## CaPtF6 (space group R-3), mobile electrons
r2SCAN + SOC results
remark: The electrons are so heavy that they may hop rather than move in bands, which the calculation assumes
Seebeck coefficient S at T = 900 K and doping concentration 1e+18 cm⁻³: -881 μV/K
Seebeck coefficient S at T = 900 K and doping concentration 1e+19 cm⁻³: -683 μV/K
Seebeck coefficient S at T = 900 K and doping concentration 1e+20 cm⁻³: -484 μV/K
Seebeck coefficient S at T = 900 K and doping concentration 1e+21 cm⁻³: -284 μV/K

## Cs2PbO3 (space group Cmcm), mobile electrons
r2SCAN + SOC results
Seebeck coefficient S at T = 900 K and doping concentration 1e+18 cm⁻³: -564 μV/K
Seebeck coefficient S at T = 900 K and doping concentration 1e+19 cm⁻³: -367 μV/K
Seebeck coefficient S at T = 900 K and doping concentration 1e+20 cm⁻³: -184 μV/K
Seebeck coefficient S at T = 900 K and doping concentration 1e+21 cm⁻³: -64 μV/K

## Ca2Zn2P3 (space group C2/m), mobile electrons
r2SCAN + SOC results
remark: The undoped crystal's own electrons and holes change the coefficient by 10 μV/K or more up to 10¹⁸ per cm³ at 600 K and up to 10¹⁹ at 900 K, and the second set's often at heavier doping and lower temperature too. Those values hang on the gap, and on giving electrons and holes the same relaxation time. r2SCAN usually makes a gap too narrow. HSE06 gives these bands a gap of 0.98 eV
Seebeck coefficient S at T = 900 K and doping concentration 1e+18 cm⁻³: -45 μV/K
Seebeck coefficient S at T = 900 K and doping concentration 1e+19 cm⁻³: -326 μV/K
Seebeck coefficient S at T = 900 K and doping concentration 1e+20 cm⁻³: -228 μV/K
Seebeck coefficient S at T = 900 K and doping concentration 1e+21 cm⁻³: -58 μV/K

## VRuAs (space group F-43m), holes in the valence band
HSE06 + SOC results
Seebeck coefficient S at T = 900 K and doping concentration 1e+18 cm⁻³: 443 μV/K
Seebeck coefficient S at T = 900 K and doping concentration 1e+19 cm⁻³: 565 μV/K
Seebeck coefficient S at T = 900 K and doping concentration 1e+20 cm⁻³: 374 μV/K
Seebeck coefficient S at T = 900 K and doping concentration 1e+21 cm⁻³: 189 μV/K